Calculated properties

1. AlB2-type magnesium diboride, at 20 GPa: LDA resistivity times mean free path, ρλ (in the basal plane) 7.773 10⁻¹⁶ Ω m², resistivity times mean free path, ρλ (along c) 8.671 10⁻¹⁶ Ω m²
2. hexagonal tantalum diboride: PBEsol resistivity times mean free path, ρλ (in the basal plane) 5.769 10⁻¹⁶ Ω m², resistivity times mean free path, ρλ (along c) 5.556 10⁻¹⁶ Ω m²
3. Ta2WIr (space group P4/mmm): PBEsol resistivity times mean free path, ρλ (in the basal plane) 9.849 10⁻¹⁶ Ω m², resistivity times mean free path, ρλ (along c) 11.04 10⁻¹⁶ Ω m², Poisson's ratio (Hill average) 0.351, longitudinal speed of sound in a polycrystal 4.603 km/s, transverse speed of sound in a polycrystal 2.205 km/s, elastic Debye temperature 291.6 K
4. W2Al3 (space group I4/mmm): PBEsol resistivity times mean free path, ρλ (in the basal plane) 11.35 10⁻¹⁶ Ω m², resistivity times mean free path, ρλ (along c) 14.30 10⁻¹⁶ Ω m², Poisson's ratio (Hill average) 0.325
5. TaWC₂ (space group P3m1): r2SCAN resistivity times mean free path, ρλ (in the basal plane) 17.65 10⁻¹⁶ Ω m², resistivity times mean free path, ρλ (along c) 6.671 10⁻¹⁶ Ω m²
6. VZrTiC₂ (space group R3m): PBEsol resistivity times mean free path, ρλ (in the basal plane) 11.19 10⁻¹⁶ Ω m², resistivity times mean free path, ρλ (along c) 17.34 10⁻¹⁶ Ω m², Poisson's ratio (Hill average) 0.312, longitudinal speed of sound in a polycrystal 6.695 km/s, transverse speed of sound in a polycrystal 3.499 km/s, elastic Debye temperature 505.8 K
7. NiAs-type CuSn, biaxial ε_∥ = -2.4%, (0001) plane: PBEsol resistivity times mean free path, ρλ (in the basal plane) 8.223 10⁻¹⁶ Ω m², resistivity times mean free path, ρλ (along c) 10.49 10⁻¹⁶ Ω m², energy relative to the unstrained cell 13.06 meV/atom, mean in-plane stress, positive in tension -4.614 GPa
8. HfZrN₂ (space group P-6m2): PBEsol resistivity times mean free path, ρλ (in the basal plane) 27.18 10⁻¹⁶ Ω m², resistivity times mean free path, ρλ (along c) 6.445 10⁻¹⁶ Ω m², Poisson's ratio (Hill average) 0.250, longitudinal speed of sound in a polycrystal 6.770 km/s, transverse speed of sound in a polycrystal 3.907 km/s, elastic Debye temperature 570.5 K
9. hexagonal close-packed lithium, uniaxially strained by +3% along [0001]: r2SCAN resistivity times mean free path, ρλ (in the basal plane) 9.578 10⁻¹⁶ Ω m², resistivity times mean free path, ρλ (along c) 10.94 10⁻¹⁶ Ω m²
10. rhodium aluminide (space group P6₃/mmc): PBEsol resistivity times mean free path, ρλ (in the basal plane) 8.848 10⁻¹⁶ Ω m², resistivity times mean free path, ρλ (along c) 5.656 10⁻¹⁶ Ω m², Poisson's ratio (Hill average) 0.324, longitudinal speed of sound in a polycrystal 6.091 km/s, transverse speed of sound in a polycrystal 3.110 km/s, elastic Debye temperature 432.9 K
11. RhNb (space group P4/mmm): PBE resistivity times mean free path, ρλ (in the basal plane) 5.678 10⁻¹⁶ Ω m², resistivity times mean free path, ρλ (along c) 5.540 10⁻¹⁶ Ω m²
12. omega-phase hafnium: PBEsol resistivity times mean free path, ρλ (in the basal plane) 12.71 10⁻¹⁶ Ω m², Poisson's ratio (Hill average) 0.266, longitudinal speed of sound in a polycrystal 3.801 km/s, transverse speed of sound in a polycrystal 2.147 km/s, elastic Debye temperature 256.2 K; vs experiment: Hf (P63/mmc): Poisson's ratio = 0.28 (polycrystal average from elastic constants), longitudinal speed of sound = 3671 m/s, Debye temperature = 252 K (low-temperature value); Hf (hcp, P63/mmc): transverse speed of sound = 2000 m/s, or 2 km/s